Calculated properties

r²SCAN+rVV10 gives plutonium(IV) bromide (space group C2/m) a Pu magnetic moment of 4.03 Bohr magnetons.
r2SCAN meta-GGA predicts that LaYNi<sub>2</sub>Ga<sub>2</sub> (space group P-3m1) has a width of the hyperbolic region of 0.00 eV and a mean imaginary part of the interband dielectric function from 800 to 2500 nm of 34.
r²SCAN+rVV10 gives Y3InS (space group Cmcm) (remark: metallic, and in good metals electrons carry most of the heat) a K/μ of 1.71, a longitudinal wave speed c<sub>L</sub> of 4.91 km s⁻¹, a speed of sound (transverse waves) of 2.81 km s⁻¹, an average elastic wave velocity v<sub>m</sub> of 3.12 km s⁻¹, a Debye temperature θ<sub>D</sub> of 313 K and a minimum lattice thermal conductivity κ<sub>min</sub> of 0.66 W/m-K.
r²SCAN+rVV10 predicts that samarium tribromide (space group Cmcm) has an electron effective mass parallel to the layers of 1.1 mₑ, an electron effective mass m<sub>n</sub>* (density of states) of 1.2 mₑ, a conduction band effective density of states N<sub>c</sub> at 300 K of 3.4e+19 cm⁻³, an energy separation between the two lowest conduction bands of 0.18 eV, a m<sub>h</sub> of 0.99 mₑ and an in-plane hole effective mass of 0.76 mₑ.